Calculated properties

With DFT (PBE), we obtain for the (1 0 0) facet of rutile CrO2 in P42/mnm, #136 (6.7 Å film) a surface energy per unit area of 0.95 J/m2. Calculations on the (11-20) facet of ferroelectric TaLiO3 (7.8 Å film) with DFT (PBE) yield an E_vac − E_CBM of 3.86 eV. Calculations on the (11-20) facet of ordered AlAs0.5Sb0.5 in R3m, #160 (10.5 Å film) with r2SCAN+rVV10 (remark: doubtful: it includes the strain energy of another functional's geometry) yield a surface energy per unit area of 0.78 J/m2. Calculations on a Sc_{Zr} center in ordered Hf0.6Zr0.4C in R-3m, #166 (16.7% Sc) with vdW-DF-cx yield a density of states within about 0.4 eV of the Fermi energy of 0.164 states/eV per atom. With rev-vdW-DF2, we obtain for the (0 1 0) facet of ordered Hf0.5Ti0.5O2 in P21212, #18 (7.6 Å film) (remark: doubtful: it includes the strain energy of another functional's geometry) a surface energy per unit area of 1.55 J/m2. Calculations on the (0 1 0) facet of MgCaC2N4 in C2/m, #12 (5.2 Å film) with DFT (PBE) yield a valence band maximum below the vacuum level of 4.41 eV. With DFT (PBE), we obtain for an As_{Se} center (site 2 of 3) in ordered MoS0.5Se1.5 in P3m1, #156 (1 in 12) (remark: doubtful: it includes the strain energy of another functional's geometry) an energy of substitution of 1.36 eV. Calculations on the (0 0 1) facet of tetragonal InLiO2 (9.3 Å film) with HSE06@PBE yield a valence band maximum below the vacuum level of 6.21 eV. With PET-OMat-S (machine-learned potential), we obtain for Bi3SbS2Te4 in Cm, #8 (remark: doubtful: it relaxed to a cell whose proportions differ from the given one's by over 8%) a lowest optical-branch frequency at the BZ center (negative for an imaginary mode) of 29.78 1/cm. Calculations on the (0 1 0) facet of ZnCd2SeTe2 in Imm2, #44 (8.7 Å film) with SevenNet-0 (machine-learned potential) yield a surface energy per unit area of 0.19 J/m2. With DFT (PBEsol), we obtain for the (0 1 0) facet of W3Ta in Cmmm, #65 (9.0 Å film) a surface energy per unit area of 3.37 J/m2. Calculations on the (11-20) facet of Mg3P2 in P-3m1, #164 (12.4 Å film) with PET-OMat-S (machine-learned potential) yield a surface energy per unit area of 0.84 J/m2. With DFT (PBEsol), we obtain for the (001) surface of Ruddlesden-Popper Ba2ZrO4 in I4/mmm (20.2 Å film) a surface energy per unit area of 0.57 J/m2. Calculations on a neutral C vacancy (site 1 of 3) in Hf5NbC6 in P-3m1 (48-atom cell, from the pure elements) with DFT (PBEsol) yield an energy of formation of 1.52 eV. Calculations on a two-dimensional structure of ordered ZrSe1.5Te0.5 in Cm, #8 (1 layer) with DFT-LDA yield a vacuum work function of 5.20 eV. With DFT (r2SCAN), we obtain for a sheet of Hf3S3Te2Se in P31m (1 layer) a valence band maximum below the vacuum level of 5.15 eV.